Within revPBE+D3(BJ), triclinic K4TeO5 (P-1) (remark: doubtful: it includes the strain energy of another functional's geometry) is found to have a formation energy of -1.53 eV/atom. cubic Fe13Si3 (Pm-3m) was studied in DFT (PBEsol), where its formation energy equals -0.28 eV/atom. Within SevenNet-0 (machine-learned potential), rhombohedral ErNbC2 (R-3m) is found to have a formation energy of -0.56 eV/atom. Within LAK, monoclinic NaBiTi2O6 (C2/m) (remark: doubtful: it includes the strain energy of another functional's geometry) is found to have a formation energy of -2.65 eV/atom. cubic ZrCd3 (Pm-3m) was studied in DFT (PBEsol), where its formation energy equals -0.14 eV/atom. Within PET-MAD-S 1.6 (machine-learned potential), cubic WRu2 (Fd-3m) is found to have a formation energy of 0.41 eV/atom. Within MACE-MPA-0 (machine-learned potential), orthorhombic MoVSe4 (Cmmm) is found to have a formation energy of -0.40 eV/atom. tetragonal Ni2NCl (P-4m2) was studied in DFT (PBEsol), where its formation energy equals 0.04 eV/atom.